According to r2SCAN and HSE06, AlB12C2 in Cm (remark: signs depend on the cell's orientation) has a piezoelectric constant e31 of 0.16 C/m2, a piezoelectric constant e32 of -0.17 C/m2, a piezoelectric constant e33 of -0.19 C/m2 and a piezoelectric constant e35 of 0.54 C/m2.